crystal; case; theory; remark; result
dehydrated amorphous SiO2 with strained, exposed Si sites and 1.4 free OH/nm²; "O atom (bonded to C and Hf, and to Si of the surface; O-C 1.44 Å, O-Hf 2.14 Å, O-surface Si 1.75 Å) of intact adsorbed Hf(OMe)4, adsorbate coverage of 0.69 per nm²"; PBEsol ΔSCF on r2SCAN+rVV10 geometries; "its lab check passed, but had no case like this; one small patch, and a learned potential made the glass; the surface is metastable, as it has a lower form; at best metastable, as a reacted form is lower"; "oxygen 1s ionisation energy referred to the adsorbate-free surface's vacuum level after calibration against a single measured line 539.44 eV; oxygen 1s core-electron binding energy shift (ΔCEBE) from the same level in the substrate 1.26 eV"
Ru(0001), with a full layer of H in fcc hollows; "O atom (in C2H5O; bonded to C, and to 3 Ru of the surface) of reacted MeCHO (turned into C2H5O (with H from the slab, on Ru)), coverage 0.99 per nm²"; RPBE ΔSCF on r2SCAN+rVV10 geometries; other products may be lower; O 1s XPS peak position on a Fermi-referenced binding-energy scale calibrated with one measured line 531.34 eV
OH-terminated amorphous Al2O3 (7.2 OH nm⁻²); "O atom (bonded to H and C; donating an H bond to O) of intact adsorbed acetic acid, adsorbate coverage of 0.90 per nm²"; PBEsol ΔSCF on r2SCAN+rVV10 geometries; "one small patch, and a learned potential made the glass; the surface is metastable, as it has a lower form"; "oxygen 1s ionisation energy referred to the adsorbate-free surface's vacuum level after calibration against a single measured line 539.05 eV; oxygen 1s core-electron binding energy shift (ΔCEBE) from the same level in the substrate 3.00 eV"
all-amorphous SiO2-on-InGaZnO4 stack; mean line of the regular O atoms inside the amorphous InGaZnO4 in a stack; PBEsol ΔSCF on HSE06 geometries; one small model of the interface; O 1s binding energy relative to the valence band maximum of amorphous InGaZnO4, calibrated to one measured peak 529.04 eV